r2SCAN run on Mg3Zn3Se4O2 in R32 (remark: doubtful: the cell and its end members may not have kept one structure) finished: ΔE_mix vs. P-6m2 MgZnO2 and P-6m2 MgZnSe2 = 329.1 meV/atom